First-principles data

Crystal & Symmetry & Case & Functional & Remark & Result \\
\hline
HgCu$_3$Te$_2$ & C2/m & - & r2SCAN+rVV10 & - & volumetric mass density 7.98 g/cm³; energy relative to competing phases 49 meV/atom; cohesion energy 3.06 eV/atom; electronic DOS g(E$_F$) 0.29 per eV per atom \\
MgBeSn2P4 & I-4 & V on Sn's site & the study of a defect (r2SCAN, against HSE06's band edges) & - & E$_{form}$ (mid-gap Fermi level, growth conditions favoring the defect) 1.70 eV; mid-gap defect formation energy minimised over sites and allowed chemical potentials 1.70 eV \\
GaIn$_3$O$_6$ & R-3 & point defect P$_{i}$ & a hydrogen-like model (on r2SCAN's band mass) & a hydrogen-like estimate & donor level below the CBM 0.02 eV \\
Si$_2$BP & I-42d & - & the study of doping limits (r2SCAN, against HSE06's band edges) & - & E$_{CBM}$ − E$_{pin}$ for n-type doping -0.87 eV; E$_F$ − E$_V$ at the p-type doping limit 0.12 eV \\